Simulation summary

At the LAK on r2SCAN geometries level, an O atom (bonded to 3 Ga; 2.98 Å from the defect) at an O vacancy holding one H (charge -1; as H on metal; the missing O was bonded to 1 In and 2 Ga; nearest metals Ga at 1.6 Å, Ga at 2.0 Å, In at 2.2 Å, Ga at 3.3 Å and Ga at 3.3 Å) in In-Ga-O in the amorphous phase (In:Ga at. ratio 1:5) (remark: such values missed their lab check; a learned potential made the glass; metals trap two of the electrons, and in HSE06 such forms are almost never as stable as charge +1) shows a ¹⁷O NMR quadrupolar coupling parameter C_Q of 4.60 MHz.